Simulation summary

Crystal & Symmetry & Case & Method & Remark & Result \\
\hline
Zr2SiGeO8 & Pmmm & -0.5% biaxial strain in the (010) plane & GGA-PBEsol & - & distance from zirconium to the furthest atom in its first coordination sphere 2.087 angstrom; strain perpendicular to the (010) plane 0.165 % \\
InGaAl2N4 & P3m1 & +2% uniaxial strain along [0001] & GGA-PBE & - & average transverse strain -0.398 % \\
InBi & No. 129 & +0.5% equibiaxial strain in (001) & GGA-PBE & doubtful: the k-mesh, or the interpolation on it, may be too coarse & average Fermi velocity 6.193 10⁵ m/s \\
Sr2HfTiO6 & P4/mmm & +4.5% biaxial strain in the (110) plane & GGA-PBEsol & - & a-axis length 5.715 angstrom; c 4.200 angstrom; theoretical density 6.037 g/cm³; average nearest-neighbor distance ⟨d$_{NN}$⟩ 2.170 angstrom; shortest Sr–X distance (X in the first shell) 2.857 angstrom; distance from strontium to the furthest atom in its first coordination sphere 2.959 angstrom \\